DFT results

| crystal | functional | γ_int [J/m²] |
|---|---|---|
| RhGa contact to CdTe (110) | r2SCAN | 1.01 |
| CoSi contact to Si (110), with interfacial Pt | r2SCAN | 0.89 |
| Zr5Si3 on Si(001), with segregated As | r2SCAN | 0.78 |
| Zr2Ga contact to BeTe (110) | r2SCAN | 0.36 |
| Hf2Pd contact to ZnO (0001) | r2SCAN | -5.01 |
| Nb4N5 on InP(001) | r2SCAN | 1.52 |
| W contact to In2AsP (110) | r2SCAN | 1.66 |
| Ta2Si on Si(001), with segregated Pt | r2SCAN | 0.98 |
| ScP on Si(001) | r2SCAN | 1.25 |
| Ti3Pd5 contact to diamond (110) | r2SCAN | 3.35 |
| AuGa2 contact to 6H-SiC (000-1) | r2SCAN | 1.48 |
| HfC on AlGaAs2(001) | r2SCAN | 0.74 |
| NbIr3 contact to c-BN (001) | r2SCAN | 4.51 |
| TiCu2Al contact to 3C-SiC (110) | r2SCAN | 1.71 |
| Mo8P5 on InAlAs2(001) | r2SCAN | 1.14 |
| MoP contact to 4H-SiC (000-1) | r2SCAN | 1.39 |
| YSb contact to AlGaAs2 (110) | r2SCAN | 0.60 |
| NbB2 contact to O-terminated diamond (001) | r2SCAN | -3.05 |
| Ti3Sb contact to AlN (10-10) | r2SCAN | 1.44 |
| TiB contact to Ge (111) | r2SCAN | 1.27 |
| HfPt3 contact to Ge (001) | r2SCAN | 1.07 |
| Re on BAs(001) | r2SCAN | 1.38 |
| VRh3 contact to ZnSe (110) | r2SCAN | 0.97 |
| Nb6C5 contact to GaSb (110) | r2SCAN | 1.17 |
| LaGa2 on Ge(110) | r2SCAN | 0.34 |
| ZrAl3 contact to 4H-SiC (0001) | r2SCAN | 1.89 |
| Ti5Si3 contact to SiGe (001) | r2SCAN | 1.22 |
| Hf2Ga3 on GaN(10-10) | r2SCAN | 0.90 |
| V3Si contact to Ge (110) | r2SCAN | 0.84 |
| ZrNi on AlGaN2(10-10) | r2SCAN | -0.14 |
| Pt5Ga3 on SiGe(001) | r2SCAN | -0.01 |
| YAu contact to GaAs (110) | r2SCAN | -0.32 |